First-principles data

TiZnAgCuS$_4$ (I$\bar{4}$)
functional: rSCAN
remark: doubtful: it includes the strain energy of another functional's geometry
enthalpy of formation: -0.87 eV atom⁻¹

HfSb$_2$ (hafnium antimonide) (P4/nmm)
functional: revTPSS
remark: doubtful: it includes the strain energy of another functional's geometry
enthalpy of formation: -0.44 eV atom⁻¹

Fe$_6$La$_3$Si$_2$Ge (C2/m)
functional: r2SCAN
mean Si–neighbor distance (6 nearest neighbors): 2.392 angstrom
mean Ge–neighbor distance (6 nearest neighbors): 2.436 angstrom

Ca-Pt-Au-Al compound Ca$_2$Pt$_5$AuAl$_4$ (Cmmm)
functional: PBEsol
volume: 17.7 Å^3/atom

Cd3PbSe4 (R3m)
functional: SevenNet-0 (machine-learned potential)
single-crystal elastic constant C44: 5.72 GPa
ν$_{VRH}$: 0.394
polycrystalline P-wave velocity: 3.002 km/s
S-wave velocity of the polycrystalline material: 1.257 km/s
Debye temperature from elastic wave velocities: 133.2 K

Al$_3$InAs$_2$Sb$_2$ (R3m), at p = 3 GPa
functional: DD-PBE0
calculated electronic band gap: 1.12 eV

Pb$_3$ZnTe$_4$ (lead zinc telluride) (C2/m)
functional: MGGAC
calculated electronic band gap: 0.42 eV

Nb-Cr compound Nb$_5$Cr (Cmmm), -3.6% equibiaxial strain in (010)
functional: HSE06
average DOS within approximately ±0.2 eV of the Fermi level: 0.878 states/eV per atom
E(ε) − E(0): 14.09 meV/atom
mean in-plane stress σ$_∥$ (positive = tensile): -3.085 GPa

Hf$_2$S$_2$SeTe (P3m1)
functional: r2SCAN+rVV10
remark: without LO-TO splitting
highest optical phonon frequency at Γ: 309 cm^-1

Au-Li-Zn compound AuLi$_2$Zn (F$\bar{4}$3m)
functional: optB86b-vdW
average DOS within approximately ±0.2 eV of the Fermi level: 0.331 states/eV per atom
⟨v$_F$⟩: 9.128 10⁵ m/s

CaRuPtSi$_2$ (calcium ruthenium platinum silicide) (I$\bar{4}$m2)
functional: MACE-MPA-0 (machine-learned potential)
remark: without LO-TO splitting
highest optical phonon frequency at Γ: 366 cm^-1

IrSnS (P21/c)
functional: r2SCAN
volume: 18.9 Å^3/atom